DFT results

Within r2SCAN+rVV10, Na-Ga co-doped h-BN-like ZnO (8.33% Na, 8.33% Ga of cation sites), constrained to be planar (zero stress, one Zn₄₀Na₄Ga₄O₄₈ special quasirandom structure (SQS)) is found to have an effective coordination number of Zn of 4.4, a mean bond length of Zn of 2.026 Å, an effective coordination number of Na of 4.8, a mean bond length of Na of 2.207 Å, an effective coordination number of Ga of 4.7 and a mean bond length of Ga of 1.935 Å.

the second transition state in the aqueous cleavage of the Ge-Ge bond of GeH2(GeH3)-GeH3 (a cluster model of germanium) by water (6 further explicit waters, in pure water, direct path with no adduct; at this point: H transfer) was studied in B3LYP-D4/C-PCM, where its Ge-Ge distance (bond to the leaving group) equals 4.436 Å and its magnitude of the imaginary frequency equals 496 cm-1.

An O atom (bonded to 4 Zn; 3.04 Å from the defect) at interstitial H (charge -1; as a hydroxyl; nearest metals Zn at 2.2 Å, Zn at 2.3 Å, Zn at 2.4 Å, Zn at 2.4 Å and Zn at 2.5 Å) in In-Zn-O in the amorphous phase (In:Zn at. ratio 1:5) was studied in r²SCAN (remark: not checked against measurements; a learned potential made the glass; metals trap two of the electrons, and in HSE06 such forms are almost never as stable as charge +1; includes a lasting rearrangement of the glass; without the cell's charged background, about 0.2 eV higher per unit of positive charge; with the core hole its sign may differ), where its initial-state O 1s binding-energy shift (relative to its element's mean in the defect-free film) equals 0.07 eV and its initial-state O 1s binding-energy shift (relative to the same atom without the defect) equals 0.05 eV.

In at a substitutional site adjacent to Cr at an interstitial site in elemental silicon-I (μ_tot(q = +1) = 4 μB, μ_tot(q = 0) = 5 μB) was studied in r²SCAN (remark: from an extrapolated curve; such barriers missed their lab check, and real ones can be far lower), where its classical capture barrier from the configuration-coordinate curves (electron capture at charge +1) equals 1.40 eV and its classical capture barrier from the configuration-coordinate curves (hole capture at charge 0) equals 0.07 eV.

Within ωB97M-V/C-PCM//B3LYP-D4, the cleavage of the Ga–As bond by H₃PO₄ in water for the Ga(OH)₂(H₂O)-AsH₂ cluster model of GaAs (extra explicit waters: 3, etchant: 1 M, path: new group binds to the metal first) (remark: this method missed its lab check; includes the metal's uptake of water; the metal may hold too few waters) is found to have a Gibbs energy of the second intermediate relative to the separated reactants (with the bond whole and a new group other than water on the metal, 25 °C) of -1.7 kJ/mol.

Within HSE06, a La atom occupying a Hf lattice site adjacent to a Nb atom occupying a Hf lattice site in monoclinic hafnium(IV) oxide (+1 charge state, S = 1/2, symmetry close to C1) is found to have a net spin on all the Hf atoms of -0.03 electrons, a net spin on all the La atoms of 0.02 electrons, a net spin on all the Nb atoms of 0.00 electrons and a net spin on all the O atoms of 1.01 electrons.

the reaction Ir(CH2CHCHCH2)(Cp)* → Ir(CH2CHCHCH2)* + (Cp)* on Ir(211) precovered with 7.7 NH per nm² (1.82 nm² cell) was studied in r2SCAN+rVV10//rev-vdW-DF2 (remark: the same calculation in rev-vdW-DF2 missed its lab check on clean surfaces' barriers; any barrier to entering the layer is left out), where its energy of the transition state relative to the gas-phase reactant equals -1.48 eV.

Within ωB97M-V/SMD//B3LYP-D4, the aqueous cleavage of the Si-Si bond of SiH(OH)-Si on an edge of a ten-atom cage cut from silicon and capped with H, as on a (100) face (a cluster model of silicon) by HF with H3O⁺ (3 further explicit waters, etchant at 1 mol/L, its parts already together, associative path) (remark: this method missed its lab check) is found to have a Gibbs energy barrier at 25 °C (largest rise from the reactants or any minimum reached first) of 94.4 kJ/mol and a log10 of the Eyring rate per bond in s⁻¹ (25 °C, 1 mol/L of preassociated etchant) of -3.7.

Within r2SCAN+rVV10, a bilayer of ZrSSe (Se-Zr-S from the bottom) on ZrSSe (S-Zr-Se from the bottom) with its upper layer shifted 1/6 of the cell's long diagonal from AbC CbA stacking (sites lettered from the bottom, anions in capitals, AbC AcB is at 1/3) (remark: not checked against measurements) is found to have an energy relative to AbC AcB stacking of 42.21 meV per unit cell, an interlayer spacing between the facing atomic planes of 3.472 Å and an electrostatic potential step (vacuum above minus below) of 15.0 mV.

Within r2SCAN+rVV10//rev-vdW-DF2, HI adsorbed on Rh(111) precovered with 6.0 Cl per nm² (1.01 nm² cell) (remark: the same calculation in rev-vdW-DF2 missed its lab check on clean surfaces; the slab's lower magnetic state isn't used) is found to have an adsorption energy (negative if bound) of -0.94 eV.

Within HSE06, an O atom occupying a P lattice site adjacent to a S atom occupying a P lattice site in cubic gallium monophosphide (charge +1, spin 1/2, about Cs symmetry, nucleus: P with 4 Ga at 2.34 to 2.37 Å, 6.03 Å from the atom with the most spin) (remark: this charge is never the stable one; the isotropic part lacks core polarization) is found to have an isotropic ³¹P hyperfine coupling a of 21.2 MHz and an axial ³¹P hyperfine coupling b (A∥ = a + 2b) of 4.06 MHz.

Within optB88-vdW//rev-vdW-DF2, HCHO* → CH₂* + O* on Ru(0001) already carrying 5.9 × 10¹⁴ C₂H₅/cm² (slab area 1.02 × 10⁻¹⁴ cm² per cell) (remark: the same calculation in rev-vdW-DF2 missed its lab check on clean surfaces' barriers) is found to have an activation barrier from the adsorbed reactant of 0.89 eV and an energy of the transition state less that on the clean surface, both relative to the gas of 0.58 eV.

Within rev-vdW-DF2//r2SCAN+rVV10, a neutral Al atom on C's site in H/diamond(110) (slab model with a 1.07 nm² lateral cell) (remark: r2SCAN+rVV10 missed its lab check; includes a rearrangement of the surface) is found to have a segregation energy from the fifth atomic layer to the second atomic layer (negative if favourable) of -1.43 eV.

Within PBEsol on HSE06 geometries, a F atom occupying an O lattice site adjacent to a F atom occupying an O lattice site in rutile titanium(IV) oxide (space group P4₂/mnm) (charge +1, spin 1/2, about C1 symmetry, nucleus: Ti with 6 O at 1.86 to 2.03 Å, 2.87 Å from the atom with the most spin) (remark: this charge is never the stable one) is found to have a net spin on the atom (in its Voronoi cell) of 0.111 electrons.

Within r²SCAN, tetragonal (P42/nmc) ZrO₂:Nd with Nd at a cation-site fraction of 6.25% and compensating V_O at an O-site fraction of 1.56% (coherent with the (111) plane of the polar phase at -2% biaxial strain, in its own most stable orientation, one SQS supercell (Zr₃₀Nd₂O₆₃)) (remark: the same calculation in r2SCAN+rVV10 missed its lab check; the tetragonal cell is distorted, and is tetragonal only on average) is found to have a mean static permittivity (at fixed strain) of 46.2, a static permittivity normal to the film (at fixed strain, with its fourfold axis at about 55° to the film's normal) of 66.1, a lowest principal static permittivity (at fixed strain) of 23.0, a middle principal static permittivity (at fixed strain) of 33.0 and a highest principal static permittivity (at fixed strain) of 82.7.

A vanadium atom occupying a Ge lattice site in tetragonal germanium(IV) oxide (μ_tot(q = +1) = 0 μB, μ_tot(q = 0) = 1 μB) was studied in HSE06 + one-dimensional multiphonon theory (remark: other routes probably dominate; such values missed their lab check badly, and real capture can be far faster), where its direct multiphonon capture cross-section at 300 K (electron capture at charge +1) equals 4e-23 cm², its direct multiphonon capture cross-section at 150 K (electron capture at charge +1) equals 7.1e-24 cm², its direct multiphonon capture cross-section at 450 K (electron capture at charge +1) equals 3.3e-22 cm², its direct multiphonon capture coefficient at 300 K (electron capture at charge +1) equals 9e-16 cm³/s, its activation energy of the capture cross-section near 300 K (electron capture at charge +1) equals 0.11 eV and its direct multiphonon capture cross-section at 300 K (hole capture at charge 0) equals 3.4e-20 cm².

Within HSE06 on r2SCAN geometries, an O atom (bonded to 3 In and 1 Zn; 3.31 Å from the defect) at an O vacancy with one H 2.3 Å away (charge -1; as H on metal; the missing O was bonded to 3 In and 1 Ga; the metals nearest to the vacant site are Ga at 1.8 Å, In at 2.1 Å, In at 2.3 Å, In at 2.7 Å and Zn at 3.0 Å) in amorphous In-Ga-Zn-O (In:Ga:Zn = 3:1:2) (remark: such values missed their lab check; a learned potential made the glass; the structure isn't a minimum in HSE06; it may ionize in a larger cell; metals trap two of the electrons, and in HSE06 such forms are almost never as stable as charge +1) is found to have a quadrupole coupling C_Q of ¹⁷O of 2.96 MHz.

Within ωB97M-V//ωB97X-D3(BJ), the gas-phase dissociative ionization e⁻ + TeCl(OSiMe3) → Te(OSiMe3)⁺ + Cl + 2 e⁻ (remark: not checked against measurements) is found to have a thermochemical threshold energy at 0 K of 10.62 eV.

Within RPBE//rev-vdW-DF2, the reaction Si2Cl6* → 2 SiCl3* on Si-terminated CoSi2(111) precovered with 2.7 (EtCp) per nm² (slab area 1.49 × 10⁻¹⁴ cm² per cell) (remark: only an estimate, as no saddle converged) is found to have an energy of the transition state relative to the gas-phase reactant of 2.75 eV.

Within PBE0-D3(BJ) on r2SCAN+rVV10 geometries, the reaction Si-CH3 + HBr → Si-Br + CH4 of one molecule with one Si-CH3 bond in OSG (SiCOH) with one methyl group per Si atom (modeled as Si₂₂C₂₂O₃₃H₆₆) (single site chosen for a low-energy transition state: bond length 1.85 Å, Si under attack with 2 O and 2 C neighbors, departing C with 3 H and 1 Si neighbors and angles to the bond of 111°, 111° and 113°) (remark: barely checked against measurements; the glass is a bond-switching model; probably about 0.2 eV too low, to judge by coupled cluster on molecules) is found to have a transition-state energy (relative to the free gas and the empty glass) of 1.04 eV and an activation barrier (from the molecule's lowest state beside the bond) of 1.38 eV.

Within PBEsol on HSE06 geometries, N on O's site next to Si on Al's site in alpha-Al2O3 (space group R-3c) (charge -1, spin 1/2, about C1 symmetry, nucleus: O with 3 Al at 1.79 to 1.91 Å, 2.37 Å from the atom with the most spin) (remark: this charge is never the stable one) is found to have an isotropic ¹⁷O hyperfine coupling a of -80.1 MHz, an axial ¹⁷O hyperfine coupling b (A∥ = a + 2b) of -8.76 MHz, a quadrupole coupling eQVzz/h of ¹⁷O of 2.43 MHz and a net spin on the atom (in its Voronoi cell) of 0.071 electrons.

V_As near the Al₂O₃/As-terminated GaAs(001) interface (6.5 Å into the GaAs from interface 1, the upper As-terminated (001) face of GaAs against Al2O3, at a site bonded to 4 Ga) was studied in HSE06 (remark: one site in one model; a metastable level; the defect moves or rebonds away from this site; not converged with the cell's size; this method missed its lab check), where its transition level above valence band of amorphous Al2O3 (-2/-3) equals 4.49 eV and its transition level below conduction band of amorphous Al2O3 (-2/-3) equals 0.95 eV.

Within transition-state theory on RPBE with r2SCAN+rVV10's prefactor, a single Ta adatom on 3% biaxially tensile-strained Cu(100) (remark: not checked against measurements; the adatom is metastable, as it's lower once it enters or rearranges the surface; functionals disagree on its spin; the prefactor is assumed, and may be tenfold off; only a scale, as the barrier is under 3 kT) is found to have a rate per path of exchange with a surface atom (400 °C) of 2.1e+11 s⁻¹.

The ligand transfer F* + SiCl3(CH3) → Cl* + SiFCl2(CH3), which hands Cl to a top Hf atom (originally bonded to 6 F) on HfF4(100) (1.52 nm² cell) was studied in ωB97M-V//r2SCAN+rVV10 (remark: r2SCAN+rVV10 missed its lab check on barriers), where its activation barrier (from the adsorbed state) equals 0.87 eV, its transition-state energy (relative to the separated reactants) equals 0.08 eV and its reverse barrier (from the adsorbed products) equals 0.96 eV.

Within r²SCAN, bulk GaSb (F-43m) in which 1.56% of the gallium sites are occupied by carbon (impurity density 2.7×10²⁰ cm⁻³) (periodic dopants (q = 0), undoped r2SCAN+rVV10 cell) (remark: not checked against measurements) is found to have a calculated change in the band gap from the dopants' lattice strain alone of 0.047 eV.

Within PBEsol on r2SCAN geometries, gold interstitial in hydrogenated silicon nitride glass (SiN:H), 20 at.% hydrogen (q = +3 e, Fermi level in mid-gap, arithmetic mean over the global-minimum sites of the cells) (remark: not checked against measurements; the glass is a bond-switching model; the guest binds to a flaw of the glass in some cells) is found to have a solution energy (against bulk Au) of 5.41 eV and a solution energy (against a free Au atom) of 1.67 eV.

The band of the symmetric N-C stretch of CH3 bonded to N (3 modes per cell) at the reacting site after the step Ge-H* + Hf(NMe2)4 → Ge-Hf(NMe2)3* + HNMe2 on Ge(100)-(2×1), with one H on each dimer atom (1.3 nm² cell) was studied in rev-vdW-DF2 (remark: the product may have lower forms), where its harmonic wavenumber (intensity-weighted mean) equals 935 cm-1.

the perovskite phase of PbTiO₃ ((111) film, in-plane biaxial strain of +2%, s.g. Cm, pseudocubic lattice vectors a ≤ b ≤ c) was studied in GGA-PBEsol (remark: not checked against measurements), where its mean polar displacement of Ti along a equals 0.092 Å, its mean polar displacement of Ti along b equals 0.092 Å and its mean polar displacement of Ti along c equals 0.269 Å.

A surface O atom (bonded to 3 In, and to Sn of the adsorbate; 0.6 Å below the adsorbate-free surface's top heavy atom) beside the adsorbed product of the step O-Sn(NMe2)3* + H2O → O-Sn(NMe2)2(OH)* + HNMe2 (earlier: Sn(NMe2)4 binds at O-H and loses NMe2 as HNMe2) on hydroxyl-terminated bixbyite In₂O₃(111) with 3.4 bridging OH groups per square nanometer (adsorbate coverage of 0.56 per nm²) was studied in r2SCAN ΔSCF on r2SCAN+rVV10 geometries (remark: its lab check passed, but had no case like this; the product may have lower forms), where its core-level O 1s binding energy (from the vacuum level of the adsorbate-free surface, calibrated to one measured line) equals 533.97 eV, its core-level O 1s binding-energy shift (relative to the substrate's own line) equals 0.10 eV, its initial-state part of the O 1s shift (relative to the substrate's own line) equals 0.10 eV and its final-state (screening) part of the O 1s shift (relative to the substrate's own line) equals 0.00 eV.

Within r2SCAN on HSE06 geometries, Cl on C's site next to interstitial F in 4H-SiC (space group P63mc) (4H polytype, charge +1, spin 1/2, on the hexagonal site of C, about C1 symmetry, nucleus: Si with 3 C at 1.83 to 1.84 Å, 1 Cl at 2.55 Å and 1 Si at 2.63 Å, with the most spin) is found to have a net spin on the atom (in its Voronoi cell) of 0.311 electrons.

a bilayer of α-In2Se3-type In2S3 (fourfold side up) on α-In2Se3-type In2S3 (fourfold side down) sliding from AbBcA BaCcB to AbBcA CbAaC stacking (at -2% biaxial strain, sites lettered from the bottom, anions in capitals) was studied in r2SCAN+rVV10 (remark: not checked against measurements), where its magnitude of the electrostatic potential step across a lone α-In2Se3-type In2S3 layer on this lattice equals 1.672 V, its 2D elastic constant C11 of one layer equals 96.1 N/m and its 2D elastic constant C12 of one layer equals 42.0 N/m.

Pt occupying a lattice site of Si with additional H near the interface between a film of Si₄O₅N₂ and its Si(001) substrate (at a depth of 3.4 Å in the Si from interface 1) was studied in HISS (remark: one site in one model; not checked against measurements), where its passivation reaction energy (negative if exothermic) exchanging atoms with H2 molecules (Fermi level at mid-gap of Si) equals -0.08 eV.